{"formula": "reaction in water in which H2O2 oxidizes the Si–H bond of SiH(SiH3)2–H (a molecular model of silicon)", "case": "3 further explicit waters, etchant at 1 mol/L, multistep oxidation", "xc": "DLPNO-CCSD(T)/CBS//B3LYP-D4 plus ωB97M-V/SMD solvation", "remark": "this method missed its lab check; the change with temperature is unreliable", "log10 of the Eyring rate per bond in s⁻¹ (80 °C, 1 mol/L of etchant)": -10.5}
{"formula": "the gas-phase ion-pair formation e⁻ + SiF(OH)3 → SiF(OH)2⁺ + OH⁻ + e⁻", "xc": "PBE0-D3(BJ)//ωB97X-D3(BJ)", "remark": "not checked against measurements", "thermochemical threshold energy at 0 K [eV]": 11.60}
{"formula": "amorphous HfO2 with 6.7 OH per nm²", "case": "reaction [C5H7O2]* + Ru(EtCp)2 → EtCp* + [C5H7O2]Ru(EtCp)* (Ru(EtCp)2 = bis(ethylcyclopentadienyl)ruthenium) at a full inhibitor layer of acetylacetone (enol) (bound by Hacac + OH* → C5H7O2* + H2O; 3.3 per nm²), 1.19 nm² cell", "xc": "HSE06-D3(BJ)//r²SCAN+rVV10", "remark": "not checked against measurements; from a constrained structure, not a true saddle; one patch of a glass that a learned potential made", "transition-state energy (relative to the separated reactants) [eV]": 3.99}
{"formula": "V_O in a-In-Ga-Zn-O (In:Ga:Zn = 1:3:2)", "case": "mean over samples, Fermi level at the conduction band minimum, against ½O2", "xc": "DFT-HSE06", "remark": "a learned potential made the glass; not checked against measurements", "lowest formation energy plus long-range migration barrier (charge +2) [eV]": 4.41}
{"formula": "single Cl-for-O substitution in a low-density model of amorphous InGaZnO4 at 5.24 g/cm³", "case": "at an O site originally bonded to Ga at 1.82 Å, Zn at 1.90 Å, In at 2.11 Å", "xc": "DFT-HSE06", "remark": "a learned potential made the glass; not checked against measurements; one site in one model", "reaction energy of filling the O vacancy (negative if favourable) (from ½Cl2, charge 0 when empty and +1 when filled, Fermi level at the conduction band minimum) [eV]": -1.74, "reaction energy of filling the O vacancy (negative if favourable) (from ½Cl2, charge +2 when empty and +1 when filled, Fermi level at the conduction band minimum) [eV]": -2.70}
{"formula": "bare Ru(0001) surface", "case": "reaction B2H6 → H* + B2H5* (dissociative adsorption), 1.01 nm² cell", "xc": "r²SCAN+rVV10", "remark": "other bonds change too", "zero-point correction to the reaction energy (from the separated reactants to the product) [eV]": -0.24}
{"formula": "4-atom Cu cluster adsorbed on Si(111) whose top Si atoms each carry one CH3", "case": "lowest form found, unreacted with the surface", "xc": "DFT-PBEsol", "remark": "the same calculation in r2SCAN+rVV10 missed its lab check; an atom lies within the surface; includes the cost of raising sunken adatoms to the surface", "binding energy per atom against isolated adatoms (positive if bound) [eV]": -0.64}
{"formula": "amorphous phase of In-Ga-Zn-O with 4:2:3 cation stoichiometry", "case": "In atom (bonded to 6 O; 3.06 Å from the defect) at interstitial H (charge -1; as H on metal; nearest metals In at 1.7 Å, In at 2.1 Å, Zn at 2.9 Å, Ga at 3.0 Å and In at 3.1 Å)", "xc": "DFT-r2SCAN", "remark": "not checked against measurements; a learned potential made the glass; usually not the lowest form at this charge; without the cell's charged background, about 0.2 eV higher per unit of positive charge; with the core hole its sign may differ", "initial-state In 1s binding-energy shift (relative to its element's mean in the defect-free film) [eV]": -0.78, "initial-state In 1s binding-energy shift (relative to the same atom without the defect) [eV]": 0.00}